Relaxed structures from a DFT study of these cases:
- the reaction C2H5S* + H2O → EtSH + OH* at a full inhibitor layer of ethanethiol (bound by EtSH + OH* → C2H5S* + H2O; 3.3 per nm²) on amorphous HfO2 with 6.7 OH per nm²
- H2O adsorbed on a full inhibitor layer of ethanethiol (bound by EtSH + OH* → C2H5S* + H2O; 3.3 per nm²) on amorphous HfO2 with 6.7 OH per nm²

They can include metastable forms and reference structures, such as a clean host or a free molecule. Learned potentials proposed many of the starting structures, and made any amorphous part.

A slab (C8H32Hf28O60S4), relaxed in r2SCAN+rVV10 with the first 49 atoms held:
132
Lattice="11.0452 0 0 -0.3012 10.8186 0 0 0 30" pbc="T T F"
H 3.936 6.808 6
O 4.147 7.473 6.655
H 0.503 1.544 7.021
H 2.618 3.776 7.005
O 1.034 0.885 7.479
O 1.971 3.436 7.627
H 6.892 8.544 7.691
O 1.544 9.102 7.87
O 9.528 8.735 8.066
Hf 3.057 7.979 8.209
H 4.377 10.627 8.22
O 2.018 6.307 8.3
O 4.565 9.685 8.312
O 6.901 8.257 8.61
Hf -0.088 9.996 8.559
O 10.165 4.413 8.75
Hf 2.333 1.742 8.914
O 4.261 1.958 8.916
Hf 1.026 4.792 8.981
H 6.879 6.044 8.958
O 9.872 0.572 9.287
O 6.962 5.309 9.578
O 7.571 2.533 9.751
Hf 8.725 8.243 9.782
O 1.72 0.124 9.932
Hf 5.617 9.168 10.042
O 1.548 3.061 10.13
Hf 8.717 4.309 10.109
O 3.958 7.954 10.117
Hf 5.618 2.347 10.356
O 9.403 6.454 10.389
O 10.53 9.066 10.431
O 5.564 0.263 10.567
Hf 8.797 1.012 10.78
O 7.66 9.826 10.836
O 0.983 5.385 10.872
O 5.046 4.194 10.951
O 6.887 7.56 10.973
O 9.74 2.813 11.216
Hf 6.206 5.764 11.69
O 1.466 8.172 11.661
Hf 0.733 10.249 11.7
Hf -0.152 6.857 11.828
Hf 0.517 3.438 11.92
O 7.726 4.499 11.956
O 4.279 2.079 12.061
O 6.846 1.814 12.203
Hf 3.387 7.977 12.179
O 5.192 9.052 12.168
O 9.965 0.186 12.265
O 1.008 1.49 12.35
O 4.177 6.15 12.366
O 10.266 5.041 12.592
O 2.805 10.182 12.593
Hf 5.142 0.318 12.677
Hf 7.379 8.717 12.734
Hf 4.012 3.954 12.814
O 9.394 8.117 12.797
O 2.034 4.13 13.211
O 6.824 6.871 13.395
O 6.665 10.45 13.541
Hf 7.382 3.187 13.594
O 5.771 4.386 13.617
O 0.429 9.885 13.708
O 0.398 6.85 13.9
Hf 10.781 1.075 13.987
O -0.027 3.15 14.195
O 8.844 1.795 14.274
O 3.043 8.058 14.265
O 4.43 0.157 14.637
O 3.773 2.772 14.553
Hf 10.275 5.123 14.569
Hf 10.133 8.61 14.738
Hf 2.238 10.085 14.725
O 8.278 4.738 14.828
O 7.898 8.706 14.918
O 1.59 1.136 15.046
O 6.474 1.934 15.039
H 4.874 7.491 15.14
Hf 7.895 0.26 15.151
Hf 1.895 3.289 15.195
Hf 7.504 6.66 15.264
O 9.584 10.534 15.349
Hf 1.88 6.832 15.41
O 3.269 5.187 15.469
O 9.517 6.828 15.595
O 5.46 7.065 15.793
O 0.907 8.59 15.839
O 0.795 5.065 15.858
Hf 4.652 1.708 15.987
O 5.373 3.623 16.836
H 6.335 3.613 16.779
O 0.281 2.703 16.936
Hf 4.513 5.545 16.923
O 2.954 2.608 16.966
O 3.042 7.105 17.162
S 3.148 10.354 17.209
S 6.792 0.551 17.417
H 0.223 3.521 17.448
H 8.198 3.996 17.446
H 3.181 8.03 17.443
H 1.12 0.055 17.462
H 0.819 2.089 17.457
H 3.081 3.189 17.755
S 7.024 6.087 17.759
H 6.064 9.03 17.811
H 9.968 5.651 18.034
H 8.552 9.306 18.101
C 1.629 10.705 18.175
C 8.054 4.671 18.295
C 6.476 9.836 18.421
H 1.068 8.656 18.542
H 2.124 0.808 18.729
C 9.399 5.144 18.818
H 1.475 5.765 18.826
C 7.866 9.502 18.929
H 7.487 4.14 19.061
S 3.631 4.72 19.146
C 1.272 9.565 19.11
H 9.976 4.291 19.189
H 5.78 10.019 19.24
H 8.274 10.326 19.517
H 9.276 5.843 19.647
H 7.83 8.605 19.55
C 2.17 5.7 19.665
H 0.374 9.815 19.683
H 2.081 9.365 19.815
H 2.505 6.714 19.883
H 1.175 4.056 20.665
C 1.51 5.073 20.879
H 0.641 5.662 21.185
H 2.204 5.021 21.718

A slab (C8H32Hf28O60S4), relaxed in r2SCAN+rVV10 with the first 49 atoms held:
132
Lattice="11.0452 0 0 -0.3012 10.8186 0 0 0 30" pbc="T T F"
H 3.936 6.808 6
O 4.147 7.473 6.655
H 0.503 1.544 7.021
H 2.618 3.776 7.005
O 1.034 0.885 7.479
O 1.971 3.436 7.627
H 6.892 8.544 7.691
O 1.544 9.102 7.87
O 9.528 8.735 8.066
Hf 3.057 7.979 8.209
H 4.377 10.627 8.22
O 2.018 6.307 8.3
O 4.565 9.685 8.312
O 6.901 8.257 8.61
Hf -0.088 9.996 8.559
O 10.165 4.413 8.75
Hf 2.333 1.742 8.914
O 4.261 1.958 8.916
Hf 1.026 4.792 8.981
H 6.879 6.044 8.958
O 9.872 0.572 9.287
O 6.962 5.309 9.578
O 7.571 2.533 9.751
Hf 8.725 8.243 9.782
O 1.72 0.124 9.932
Hf 5.617 9.168 10.042
O 1.548 3.061 10.13
Hf 8.717 4.309 10.109
O 3.958 7.954 10.117
Hf 5.618 2.347 10.356
O 9.403 6.454 10.389
O 10.53 9.066 10.431
O 5.564 0.263 10.567
Hf 8.797 1.012 10.78
O 7.66 9.826 10.836
O 0.983 5.385 10.872
O 5.046 4.194 10.951
O 6.887 7.56 10.973
O 9.74 2.813 11.216
Hf 6.206 5.764 11.69
O 1.466 8.172 11.661
Hf 0.733 10.249 11.7
Hf -0.152 6.857 11.828
Hf 0.517 3.438 11.92
O 7.726 4.499 11.956
O 4.279 2.079 12.061
O 6.846 1.814 12.203
Hf 3.387 7.977 12.179
O 5.192 9.052 12.168
O 9.966 0.186 12.264
O 1.009 1.491 12.351
O 4.177 6.15 12.366
O 10.268 5.041 12.594
O 2.805 10.182 12.593
Hf 5.142 0.318 12.676
Hf 7.378 8.717 12.735
Hf 4.012 3.954 12.813
O 9.393 8.117 12.798
O 2.034 4.131 13.213
O 6.821 6.872 13.397
O 6.665 10.45 13.542
Hf 7.383 3.188 13.593
O 5.771 4.385 13.617
O 0.428 9.885 13.708
O 0.397 6.852 13.901
Hf 10.781 1.075 13.987
O -0.027 3.149 14.199
O 8.845 1.795 14.273
O 3.044 8.059 14.264
O 4.431 0.157 14.636
O 3.774 2.772 14.551
Hf 10.276 5.124 14.573
Hf 10.132 8.609 14.739
Hf 2.238 10.086 14.725
O 8.277 4.74 14.825
O 7.897 8.706 14.918
O 1.589 1.135 15.048
O 6.476 1.937 15.041
H 4.874 7.489 15.149
Hf 7.895 0.26 15.152
Hf 1.897 3.288 15.196
Hf 7.504 6.659 15.266
O 9.584 10.534 15.349
Hf 1.881 6.836 15.408
O 3.271 5.187 15.478
O 9.517 6.828 15.598
O 5.46 7.06 15.8
O 0.908 8.592 15.838
O 0.799 5.066 15.858
Hf 4.654 1.707 15.986
H 6.336 3.621 16.74
O 5.377 3.622 16.835
O 0.287 2.702 16.95
Hf 4.509 5.543 16.93
O 2.957 2.602 16.965
O 3.046 7.115 17.154
S 3.15 10.354 17.207
S 6.791 0.547 17.419
H 8.193 3.971 17.414
H 3.186 8.039 17.439
H 1.126 0.065 17.467
H 0.84 2.091 17.459
H 0.241 3.519 17.463
H 3.099 3.186 17.753
S 7.038 6.072 17.76
H 6.067 9.022 17.785
H 8.548 9.311 18.13
C 1.636 10.706 18.178
C 8.116 4.671 18.252
H 9.108 5.109 18.391
C 6.462 9.824 18.41
H 1.418 5.659 18.46
H 1.059 8.66 18.53
H 2.136 0.805 18.737
C 7.842 9.491 18.945
S 3.546 4.723 19.132
C 1.274 9.561 19.105
H 5.748 9.996 19.216
H 6.634 3.558 19.366
C 1.91 5.501 19.421
C 7.628 3.982 19.511
H 7.797 8.585 19.553
H 8.231 10.309 19.555
H 0.382 9.815 19.685
H 8.308 3.167 19.772
H 2.086 9.347 19.803
H 0.879 3.65 19.892
H 2.078 6.484 19.863
C 1.055 4.637 20.331
H 7.582 4.681 20.347
H 0.086 5.112 20.507
H 1.54 4.478 21.296

A slab (C8H30Hf28O59S4), relaxed in r2SCAN+rVV10 with the first 49 atoms held:
129
Lattice="11.0452 0 0 -0.3012 10.8186 0 0 0 30" pbc="T T F"
H 3.936 6.808 6
O 4.147 7.473 6.655
H 0.503 1.544 7.021
H 2.618 3.776 7.005
O 1.034 0.885 7.479
O 1.971 3.436 7.627
H 6.892 8.544 7.691
O 1.544 9.102 7.87
O 9.528 8.735 8.066
Hf 3.057 7.979 8.209
H 4.377 10.627 8.22
O 2.018 6.307 8.3
O 4.565 9.685 8.312
O 6.901 8.257 8.61
Hf -0.088 9.996 8.559
O 10.165 4.413 8.75
Hf 2.333 1.742 8.914
O 4.261 1.958 8.916
Hf 1.026 4.792 8.981
H 6.879 6.044 8.958
O 9.872 0.572 9.287
O 6.962 5.309 9.578
O 7.571 2.533 9.751
Hf 8.725 8.243 9.782
O 1.72 0.124 9.932
Hf 5.617 9.168 10.042
O 1.548 3.061 10.13
Hf 8.717 4.309 10.109
O 3.958 7.954 10.117
Hf 5.618 2.347 10.356
O 9.403 6.454 10.389
O 10.53 9.066 10.431
O 5.564 0.263 10.567
Hf 8.797 1.012 10.78
O 7.66 9.826 10.836
O 0.983 5.385 10.872
O 5.046 4.194 10.951
O 6.887 7.56 10.973
O 9.74 2.813 11.216
Hf 6.206 5.764 11.69
O 1.466 8.172 11.661
Hf 0.733 10.249 11.7
Hf -0.152 6.857 11.828
Hf 0.517 3.438 11.92
O 7.726 4.499 11.956
O 4.279 2.079 12.061
O 6.846 1.814 12.203
Hf 3.387 7.977 12.179
O 5.192 9.052 12.168
O 9.968 0.186 12.26
O 1.005 1.499 12.357
O 4.175 6.151 12.358
O 10.28 5.032 12.609
O 2.802 10.184 12.593
Hf 5.133 0.317 12.682
Hf 7.376 8.716 12.736
Hf 4.023 3.962 12.799
O 9.396 8.114 12.799
O 2.04 4.134 13.185
O 6.817 6.873 13.396
O 6.658 10.448 13.543
Hf 7.376 3.185 13.601
O 5.773 4.396 13.609
O 0.425 9.89 13.711
O 0.399 6.847 13.909
Hf 10.776 1.07 13.99
O 8.838 1.795 14.28
O -0.027 3.139 14.259
O 3.036 8.063 14.267
O 3.795 2.779 14.535
O 4.418 0.161 14.642
Hf 10.277 5.123 14.591
Hf 10.131 8.608 14.743
Hf 2.226 10.089 14.742
O 8.277 4.739 14.822
O 7.898 8.704 14.916
O 6.457 1.931 15.039
O 1.573 1.155 15.053
Hf 1.932 3.314 15.143
Hf 7.883 0.257 15.155
H 4.878 7.502 15.156
Hf 7.502 6.657 15.268
O 3.288 5.21 15.447
Hf 1.883 6.829 15.414
O 9.576 10.535 15.35
O 9.518 6.828 15.604
O 0.818 5.023 15.848
O 5.464 7.076 15.808
O 0.91 8.595 15.836
Hf 4.63 1.712 15.997
O 2.857 2.658 16.925
O 5.334 3.611 16.858
H 6.298 3.598 16.873
Hf 4.511 5.552 16.934
O 3.035 7.115 17.165
S 3.12 10.411 17.222
S 6.768 0.552 17.413
H 8.16 3.945 17.42
H 1.165 0.358 17.505
H 3.16 8.04 17.453
H 2.956 3.212 17.733
S 7.036 6.063 17.747
H 6.02 9.036 17.801
H 8.506 9.3 18.136
C 1.93 0.02 18.204
H 0.901 5.57 18.245
C 8.101 4.656 18.251
H 9.101 5.077 18.374
H 0.867 8.826 18.4
C 6.426 9.838 18.419
H 2.209 0.868 18.829
C 7.805 9.494 18.951
C 1.148 9.666 19.038
S 3.658 4.731 19.156
H 5.718 10.027 19.226
C 0.956 5.445 19.327
H 6.614 3.577 19.397
C 7.614 3.993 19.524
H 0.706 4.406 19.554
H 2.58 6.835 19.61
H 7.752 8.592 19.564
H 0.272 9.962 19.621
H 8.205 10.31 19.554
H 1.921 9.334 19.735
H 8.292 3.181 19.795
C 2.339 5.799 19.844
H 0.203 6.09 19.791
H 7.578 4.708 20.346
H 2.393 5.675 20.927

A slab (C8H30Hf28O59S4), relaxed in r2SCAN+rVV10 with the first 49 atoms held:
129
Lattice="11.0452 0 0 -0.3012 10.8186 0 0 0 30" pbc="T T F"
H 3.936 6.808 6
O 4.147 7.473 6.655
H 0.503 1.544 7.021
H 2.618 3.776 7.005
O 1.034 0.885 7.479
O 1.971 3.436 7.627
H 6.892 8.544 7.691
O 1.544 9.102 7.87
O 9.528 8.735 8.066
Hf 3.057 7.979 8.209
H 4.377 10.627 8.22
O 2.018 6.307 8.3
O 4.565 9.685 8.312
O 6.901 8.257 8.61
Hf -0.088 9.996 8.559
O 10.165 4.413 8.75
Hf 2.333 1.742 8.914
O 4.261 1.958 8.916
Hf 1.026 4.792 8.981
H 6.879 6.044 8.958
O 9.872 0.572 9.287
O 6.962 5.309 9.578
O 7.571 2.533 9.751
Hf 8.725 8.243 9.782
O 1.72 0.124 9.932
Hf 5.617 9.168 10.042
O 1.548 3.061 10.13
Hf 8.717 4.309 10.109
O 3.958 7.954 10.117
Hf 5.618 2.347 10.356
O 9.403 6.454 10.389
O 10.53 9.066 10.431
O 5.564 0.263 10.567
Hf 8.797 1.012 10.78
O 7.66 9.826 10.836
O 0.983 5.385 10.872
O 5.046 4.194 10.951
O 6.887 7.56 10.973
O 9.74 2.813 11.216
Hf 6.206 5.764 11.69
O 1.466 8.172 11.661
Hf 0.733 10.249 11.7
Hf -0.152 6.857 11.828
Hf 0.517 3.438 11.92
O 7.726 4.499 11.956
O 4.279 2.079 12.061
O 6.846 1.814 12.203
Hf 3.387 7.977 12.179
O 5.192 9.052 12.168
O 9.968 0.187 12.26
O 1.005 1.5 12.357
O 4.177 6.151 12.359
O 10.28 5.031 12.61
O 2.801 10.185 12.591
Hf 5.133 0.317 12.682
Hf 7.377 8.716 12.736
Hf 4.022 3.962 12.8
O 9.396 8.116 12.798
O 2.039 4.133 13.185
O 6.821 6.871 13.396
O 6.659 10.448 13.542
Hf 7.376 3.185 13.601
O 5.774 4.396 13.609
O 0.425 9.891 13.71
O 0.398 6.845 13.908
Hf 10.777 1.07 13.991
O 8.839 1.796 14.28
O -0.026 3.139 14.264
O 3.036 8.064 14.265
O 3.795 2.778 14.534
O 4.418 0.161 14.642
Hf 10.279 5.122 14.593
Hf 10.131 8.609 14.742
Hf 2.227 10.089 14.741
O 8.278 4.737 14.829
O 7.897 8.703 14.916
O 6.458 1.93 15.038
O 1.574 1.155 15.051
Hf 1.933 3.315 15.146
Hf 7.882 0.259 15.154
H 4.877 7.503 15.151
Hf 7.501 6.657 15.268
O 9.576 10.535 15.349
O 3.288 5.209 15.437
Hf 1.883 6.83 15.411
O 9.518 6.829 15.602
O 5.464 7.075 15.801
O 0.908 8.594 15.834
O 0.816 5.026 15.859
Hf 4.629 1.711 15.998
O 2.858 2.654 16.923
O 5.338 3.608 16.858
H 6.301 3.588 16.873
Hf 4.508 5.547 16.927
O 3.039 7.112 17.154
S 3.119 10.409 17.221
S 6.769 0.55 17.412
H 8.195 3.988 17.421
H 1.161 0.349 17.503
H 3.154 8.028 17.468
H 2.975 3.214 17.729
S 7.015 6.069 17.754
H 6.021 9.034 17.799
H 9.939 5.691 18.021
H 8.51 9.296 18.125
C 1.927 0.011 18.203
C 8.057 4.654 18.279
H 0.879 8.811 18.386
C 6.431 9.835 18.416
H 2.202 0.858 18.832
C 9.405 5.131 18.791
H 1.437 5.736 18.834
C 7.811 9.491 18.943
H 7.499 4.117 19.046
C 1.148 9.65 19.029
H 10.018 4.275 19.082
S 3.608 4.732 19.132
H 5.725 10.023 19.226
H 8.215 10.307 19.544
H 7.76 8.59 19.557
H 0.265 9.935 19.608
C 2.154 5.72 19.655
H 9.283 5.778 19.661
H 1.918 9.322 19.731
H 2.484 6.745 19.824
H 1.208 4.106 20.742
C 1.536 5.133 20.91
H 0.668 5.724 21.214
H 2.252 5.124 21.733

A slab (C6H26Hf28O60S3), relaxed in r2SCAN+rVV10 with the first 49 atoms held:
123
Lattice="11.0452 0 0 -0.3012 10.8186 0 0 0 30" pbc="T T F"
H 3.936 6.808 6
O 4.147 7.473 6.655
H 0.503 1.544 7.021
H 2.618 3.776 7.005
O 1.034 0.885 7.479
O 1.971 3.436 7.627
H 6.892 8.544 7.691
O 1.544 9.102 7.87
O 9.528 8.735 8.066
Hf 3.057 7.979 8.209
H 4.377 10.627 8.22
O 2.018 6.307 8.3
O 4.565 9.685 8.312
O 6.901 8.257 8.61
Hf -0.088 9.996 8.559
O 10.165 4.413 8.75
Hf 2.333 1.742 8.914
O 4.261 1.958 8.916
Hf 1.026 4.792 8.981
H 6.879 6.044 8.958
O 9.872 0.572 9.287
O 6.962 5.309 9.578
O 7.571 2.533 9.751
Hf 8.725 8.243 9.782
O 1.72 0.124 9.932
Hf 5.617 9.168 10.042
O 1.548 3.061 10.13
Hf 8.717 4.309 10.109
O 3.958 7.954 10.117
Hf 5.618 2.347 10.356
O 9.403 6.454 10.389
O 10.53 9.066 10.431
O 5.564 0.263 10.567
Hf 8.797 1.012 10.78
O 7.66 9.826 10.836
O 0.983 5.385 10.872
O 5.046 4.194 10.951
O 6.887 7.56 10.973
O 9.74 2.813 11.216
Hf 6.206 5.764 11.69
O 1.466 8.172 11.661
Hf 0.733 10.249 11.7
Hf -0.152 6.857 11.828
Hf 0.517 3.438 11.92
O 7.726 4.499 11.956
O 4.279 2.079 12.061
O 6.846 1.814 12.203
Hf 3.387 7.977 12.179
O 5.192 9.052 12.168
O 9.955 0.189 12.268
O 0.994 1.495 12.363
O 4.176 6.151 12.36
O 10.282 5.029 12.613
O 2.789 10.18 12.59
Hf 5.135 0.322 12.674
Hf 7.381 8.714 12.738
Hf 4.031 3.958 12.809
O 9.398 8.115 12.806
O 2.045 4.117 13.19
O 6.823 6.87 13.39
O 6.667 10.457 13.541
Hf 7.4 3.193 13.585
O 5.785 4.4 13.607
O 0.412 9.89 13.717
O 0.405 6.84 13.911
Hf 10.755 1.064 14.002
O 8.826 1.792 14.308
O -0.025 3.132 14.267
O 3.04 8.057 14.267
O 3.808 2.759 14.538
O 4.41 0.159 14.617
Hf 10.288 5.12 14.597
Hf 2.223 10.088 14.738
O 8.284 4.737 14.833
Hf 10.124 8.614 14.756
O 7.881 8.693 14.916
O 6.458 1.97 14.991
O 1.565 1.141 15.066
Hf 1.947 3.293 15.148
H 4.866 7.444 15.12
Hf 7.814 0.263 15.178
Hf 7.502 6.653 15.264
O 3.296 5.192 15.437
Hf 1.889 6.822 15.413
O 9.534 10.531 15.369
O 9.522 6.828 15.605
O 5.453 7.035 15.782
O 0.918 8.594 15.838
O 0.829 5.013 15.853
Hf 4.692 1.689 15.982
O 6.489 0.333 16.798
H 6.347 3.619 16.753
O 2.907 2.632 16.919
O 5.39 3.58 16.875
Hf 4.517 5.517 16.93
O 3.042 7.078 17.172
S 3.2 10.383 17.221
H 5.958 10.428 17.392
H 8.182 4.012 17.505
H 3.187 7.998 17.463
H 1.268 0.337 17.597
H 2.992 3.166 17.741
S 7.02 6.116 17.754
C 8.108 4.749 18.311
H 0.86 5.396 18.323
C 1.752 10.802 18.266
H 9.101 5.19 18.426
H 0.99 8.788 18.445
H 2.355 0.818 18.898
C 1.294 9.613 19.091
S 3.689 4.686 19.158
C 0.968 5.287 19.404
H 6.627 3.69 19.481
C 7.621 4.121 19.602
H 2.539 6.757 19.588
H 0.786 4.24 19.654
H 0.438 9.897 19.709
H 2.088 9.266 19.756
H 8.309 3.333 19.913
C 2.35 5.72 19.859
H 0.201 5.895 19.894
H 7.566 4.865 20.398
H 2.447 5.631 20.942
